ordered In₀.₅Al₀.₅P₀.₂₅As₀.₇₅ in P3m1, no. 156, (112̄0) slab, 8.2 Å thin film by HSE => calculated E_gap 2.22 eV
SnCa₂O₄ in Pbam, no. 55 by r²SCAN => calculated smallest direct gap 3.529 eV; vs measured: band gap 5.05 eV
Zr6PdSe2 in P-62m, (10-10) surface, 12.9 Å film by HSE => vacuum work function 3.67 eV
CoNb in P6₃/mmc, no. 194, (101̄0) slab, 12.9 Å thin film by r²SCAN => vacuum work function 4.32 eV